We ran DFT-LDA on Be2CdZnSe4 in R3m and found that its hole mass (harmonic mean over directions) is 0.405 m_e.